1. Pt6In2BP (I4mm): r2SCAN volume 17.1 Å³ per atom
2. hafnium iron germanide (HfFeGe) (Pnma): r2SCAN electrons per atom (filled shells, Hf 5d) 3.2, band centre from the Fermi level (filled shells, Hf 5d) -2.74 eV, electrons per atom (filled shells, Fe 3d) 6.8, band centre from the Fermi level (filled shells, Fe 3d) -2.68 eV, electrons per atom (filled shells, Ge 4s) 1.3, band centre from the Fermi level (filled shells, Ge 4s) -9.82 eV
3. copper nickel sulfide (Cu3Ni3S8) (R-3m): r2SCAN resistivity times mean free path along worst axis 25.4 ×10⁻¹⁶ Ω m², spin polarisation of current 49 %
4. zinc manganese sulfide (ZnMnS2) (P3m1): r2SCAN formation energy -1.03 eV per atom
5. thallium thorium telluride (Tl9ThTe6) (I4/m): r²SCAN+rVV10 electrons per atom (filled shells, Te 5s) 1.7, band centre from the Fermi level (filled shells, Te 5s) -11.64 eV, electrons per atom (filled shells, Te 5p) 4.3, band centre from the Fermi level (filled shells, Te 5p) -2.99 eV
6. Sc-Cu-Zn-Ga compound Sc4CuZn2Ga (R-3m): r2SCAN colour CIELAB (L*) 74, colour CIELAB (a*) 2, colour CIELAB (b*) 2, colour CIELAB (C*) 3
7. Sc-Au-Ga compound Sc2AuGa2 (P4/mbm): r2SCAN bulk modulus 103 GPa
8. CaLaPd2As2 (P-3m1): r2SCAN formation energy -1.25 eV per atom
9. calcium lanthanum copper selenide (CaLaCuSe3) (Cmcm): r²SCAN+rVV10 quadrupole coupling size (La) 17.7 MHz, highest NQR line (La) 3.67 MHz, field gradient Vzz (Cu) -0.93 ×10²¹ V/m², field gradient's asymmetry (Cu) 0.73, quadrupole coupling size (Cu) 4.97 MHz, highest NQR line (Cu) 2.70 MHz
10. La-Mg-Ir-Al compound La2MgIr3Al4 (P-4m2): r2SCAN quadrupole coupling size (Mg) 2.11 MHz, highest NQR line (Mg) 0.633 MHz
11. Pr2Ti2O7 (P21): r2SCAN (remark: 4f levels left out) computed band gap 3.35 eV
12. C14H17FN2O2S (P2_1): r²SCAN+rVV10 mean electron effective mass 7.00 electron masses
13. Mn4Zn5Ga2 (P2/m): r2SCAN net magnetic moment 0.00 μB per atom
14. Ti-Rh-Pd compound Ti2RhPd2 (Cmcm): r2SCAN electrons per atom (filled shells, Ti 3d) 2.7, band centre from the Fermi level (filled shells, Ti 3d) -2.62 eV, electrons per atom (filled shells, Rh 4d) 8.3, band centre from the Fermi level (filled shells, Rh 4d) -3.24 eV, electrons per atom (filled shells, Pd 4d) 9.2, band centre from the Fermi level (filled shells, Pd 4d) -3.73 eV
15. C10H8CuN2O6V2 (P-1): r²SCAN+rVV10 mean Bader basin volume (N) 12.3 Å³, mean Bader basin volume (H) 5.4 Å³, mean Bader basin volume (Cu) 10.2 Å³, mean Bader basin volume (V) 7.8 Å³, mean Bader basin volume (C) 10.1 Å³, mean Bader basin volume (O) 17.1 Å³
16. RbGdF4 (P4/mmm): r²SCAN + spin-orbit coupling spin magnetisation 0.81 T
17. SrCuSn4 (P21/m): r2SCAN elastic constant (C46) 0.0 GPa
18. Tl2CaSnCl6 (R3): r²SCAN+rVV10 distance to the next valence band 0.86 eV
19. nickel iridium silicide (NiIrSi) (Pnma): r2SCAN states at the Fermi level 0.66 per eV per atom
20. NaCuMgF6 (P312): HSE06 computed band gap 4.27 eV
21. cesium rubidium palladium oxide (CsRbPd2O4) (Amm2): r2SCAN nearest neighbours (Pd–O) 1.96 Å, nearest neighbours (Rb–O) 2.91 Å, nearest neighbours (Cs–O) 2.93 Å
22. Y4AuAl12 (Im-3m): r2SCAN unscreened plasma energy of free electrons 3.56 eV, lowest plasmon 14.66 eV, plasmonic quality −ε1/ε2 at 633 nm 0.00, sunlight absorbed by an opaque piece 37 %, daylight through a 10 nm film 15 %, mean interband ε2 from 800 to 2500 nm 42
23. Ba4Au3 (C2/m): r2SCAN states at the Fermi level per eV per atom of its element (Ba 5d) 0.69, states at the Fermi level per eV per atom of its element (Au 5d) 0.020
24. BaAg2AuBr8 (P-1): r²SCAN+rVV10 electrons per atom (filled shells, Ag 4d) 9.7, band centre from the Fermi level (filled shells, Ag 4d) -3.25 eV, electrons per atom (filled shells, Ba 5p) 6.0, band centre from the Fermi level (filled shells, Ba 5p) -12.65 eV, electrons per atom (filled shells, Au 5d) 9.2, band centre from the Fermi level (filled shells, Au 5d) -4.71 eV
25. SmRhO3 (Pnma): r2SCAN elastic constant (C11) 335 GPa, elastic constant (C12) 150 GPa, elastic constant (C13) 197 GPa, elastic constant (C22) 336 GPa, elastic constant (C23) 130 GPa, elastic constant (C33) 251 GPa
26. C3H20Cl2N2O5Pt (P-1): r²SCAN+rVV10 energy above hull 150 meV/atom, cohesive energy 3.71 eV/atom, density 2.37 g/cm³, formation energy with spin-orbit coupling -0.613 eV/atom
27. C3H3O3N2Br (P2_1/m): HSE06 computed least direct gap 4.13 eV, computed band gap with spin-orbit coupling 4.13 eV
28. niobium vanadium boride (Nb4VB6) (Cmmm): r2SCAN resistivity times mean free path along worst axis 15.9 ×10⁻¹⁶ Ω m², spin polarisation of current -1 %
29. Rb2OsO2Br4 (I4/mmm): r²SCAN+rVV10 shifted to the HSE06 gap onset of direct absorption at 1 per μm 3.91 eV, computed onset above band gap 1.03 eV, onset of direct absorption at 10 per μm 4.12 eV, direct absorption at 589 nm 0.00 per μm, efficiency of an ideal solar cell 0.5 μm thick by direct absorption 1.2 %
30. gallium germanide (Ga3Ge) (I4/mmm): r2SCAN width of hyperbolic range 0.00 eV, mean interband ε2 from 800 to 2500 nm 62
31. zinc manganese titanium oxide (ZnMnTi2O6) (R3): r²SCAN+U elastic constant (C15) -0.7 GPa
32. jarosite (KFe3(SO4)2(OH)6): r²SCAN+U other spins edge below the valence band top 0.47 eV, other spins edge above the conduction band bottom 0.20 eV